Computed values

r2SCAN+rVV10//rev-vdW-DF2 gives *CHCCCHO + *O → *CHCCCO + *OH on Ir(100) (remark: the same calculation in rev-vdW-DF2 missed its lab check) an activation barrier from the separately adsorbed reactants of 1.38 eV.
GGA-PBEsol predicts that the band of the symmetric C-H stretch of CH3 bonded to Si (3 modes per cell) at the reacting site after the step O-H* + SiMe3(NMe2) → O-SiMe3* + HNMe2 on α-quartz SiO2(10-10) with 7.6 vicinal SiOH/nm² (in-plane cell area of 1.3 nm²) (remark: such values missed their lab check in r2SCAN+rVV10; the product may have lower forms) has a harmonic wavenumber (intensity-weighted mean) of 2954 cm-1.
PW6B95-D3(BJ)//ωB97X-D3(BJ) gives the reactant-side complex in the gas-phase protolytic ligand exchange TaI5 + (CH3)2NNH2 → Ta(CH3N(CH3)NH)I4 + HI (total electron spin 0) (remark: not checked against measurements) an enthalpy at 298 K relative to the separated reactants of -104.4 kJ/mol.
rev-vdW-DF2 on r2SCAN+rVV10 geometries predicts that the reaction Ga-O + HF → Ga-F + H-O of one molecule with one Ga-O bond in amorphous Ga2O3 (at one 1.84 Å bond picked for a low transition state, with the attacked Ga bonded to 4 O, and the leaving O to 3 Ga at angles of 94° and 118° to the bond) (remark: not checked against measurements; a learned potential made the glass; the search is unsure in glasses with a metal) has an energy of the molecule beside the bond before it reacts (relative to the free gas and the empty glass) of -0.30 eV.
RPBE gives Bi at the coincidence interface of Cu(111) with Si-terminated 3C-SiC(111) (one solute atom per 0.72 nm², matched at 13:9 surface cells, rotated by 13.9°, SiC strained by -1.4% and -1.4%) (remark: the same calculation in r2SCAN missed its lab check; an idealized interface, with no sites tried inside the SiC; the conductor would break within itself first; includes a transfer of charge that parted faces wouldn't have) a Rice-Wang change in the work of separation per solute atom (negative if embrittling) (solute on the SiC fracture surface) of -3.18 eV.
PBEsol on HSE06 geometries gives Al on Si's site next to F on O's site in ZrSiO4 in I41/amd (charge -1, spin 1/2, about Cs symmetry, nucleus: F with 1 Al at 1.74 Å and 2 Zr at 2.25 to 2.36 Å, part of the defect, 2.25 Å from the atom with the most spin) a net spin on the atom (in its Voronoi cell) of 0.027 electrons.
HSE06 on r2SCAN geometries predicts that an O atom (bonded to 3 In and 1 Ga; 3.00 Å from the defect) at interstitial H (charge -1; as H on metal; nearest metals In at 1.8 Å, In at 1.9 Å, Ga at 2.6 Å, Ga at 3.0 Å and Ga at 3.1 Å) in amorphous InGaO_x (In/Ga = 1/2) (remark: such values missed their lab check; a learned potential made the glass; usually not the lowest form at this charge; includes a lasting rearrangement of the glass) has a quadrupole coupling C_Q of ¹⁷O of 3.25 MHz.
ωB97M-V/SMD//B3LYP-D4 with no outer waters and a literature proton hydration energy predicts that the aqueous deprotonation reaction [Au(C3H4N2)(H2O)]⁺ → [Au(C3H4N2)(OH)] + H⁺ (ligand, in any protonation state: pyrazole) (remark: this method missed its lab check; the method's mean absolute error on like measurements is 4.1 log units) has a pKa at 25 °C of 2.7 and a standard Gibbs energy of reaction at 25 °C of 15.6 kJ/mol.
rev-vdW-DF2 gives the band of the antisymmetric deformation of CH3 bonded to Si (6 modes per cell) at the reacting site after the step SiMe3Cl → SiMe3* + Cl* on bare monoclinic HfO2(-111) (1.3 nm² cell) (remark: not checked against measurements; the product may have lower forms) an infrared intensity (per cell, field normal to the surface) of 4.4 km/mol.
PBE0-D3(BJ)//ωB97X-D3(BJ) gives the gas-phase dissociative electron attachment e⁻ + NbF5(NCMe) → NbF4(NCMe) + F⁻ (NCMe: acetonitrile) (remark: not checked against measurements) a thermochemical threshold energy at 0 K of 1.93 eV.
HSE predicts that Co at an interstitial site (Co(i)) in α-Al2O3 (charge +2, spin 3/2, about Ci symmetry, nucleus: Al with 6 O at 1.83 to 2.01 Å, 3.69 Å from the atom with the most spin, mean of 2 alike) (remark: the isotropic part lacks core polarization) has an isotropic ²⁷Al hyperfine coupling a of 1.20 MHz and an axial ²⁷Al hyperfine coupling b (A∥ = a + 2b) of 0.47 MHz.
HISS predicts that Na on Zn's site next to a vacancy of O in wurtzite ZnO in P63mc (net spin 1 μB at charge 0 and 0 μB at charge -1) (remark: one charge is never the lowest (negative U); this method missed its lab check) has a transition level above valence band (0/-1) of 2.65 eV and a transition level below conduction band (0/-1) of 0.82 eV.
HSE06 on r2SCAN geometries gives an O atom (neighbours Ga at 1.82 Å (which has 3 O), Zn at 2.06 Å (5 O), In at 2.10 Å (5 O); 3.1 Å from the defect) at an O vacancy holding one H (charge 0; as H on metal; the missing O was bonded to 1 In, 2 Ga and 1 Zn; nearest metals Zn at 1.7 Å, Ga at 1.9 Å, Ga at 2.3 Å, In at 2.7 Å and Ga at 3.2 Å) in amorphous phase of In-Ga-Zn-O with 1:3:6 cation stoichiometry (remark: a learned potential made the glass; it may ionize in a larger cell; this form is never the stable one in HSE06) a net s spin on the atom (in its PAW sphere) of 0.008 electrons and a net p spin on the atom (in its PAW sphere) of 0.046 electrons.
RPBE on rescaled rev-vdW-DF2 geometries gives the Al-terminated RuAl(100) surface covered by a layer of O atoms (O coverage of 5.6 atoms/nm²) (remark: the same calculation in rev-vdW-DF2 missed its lab check on pure metals) a mean adsorption energy per O atom (O taken from gaseous H2O minus H2, negative if exothermic) of -0.75 eV.
RPBE ΔSCF on r2SCAN+rVV10 geometries gives a surface Si atom (bonded to 4 Ni and Si, and to O of the adsorbate; level with the adsorbate-free surface's top heavy atom) beside intact adsorbed Si(OEt)4 on bare NiSi(010), in the setting Pnma, whose b is the shortest axis (coverage 0.44 per nm²) (remark: its lab check passed, but had no case like this; the thin slab distorts; the surface is metastable, as it has a lower form) a core-level Si 2p3/2 binding energy (from the Fermi level, calibrated to one measured line) of 100.15 eV and a core-level Si 2p3/2 binding-energy shift (relative to the substrate's own line) of 0.47 eV.
LDA predicts that AlN (wurtzite), Ca content 8.33% and Hf content 8.33% of cation sites (biaxially strained (+3%) (0001) film, single Al40Ca4Hf4N48 SQS, coherent polarization reversal through the layered hexagonal phase) (remark: the same calculation in r2SCAN+rVV10 missed its lab check; real films switch at far lower fields) has an intrinsic coercive field from the path's steepest slope (forward) of 15.7 MV/cm and an intrinsic coercive field from the path's steepest slope (backward) of 15.3 MV/cm.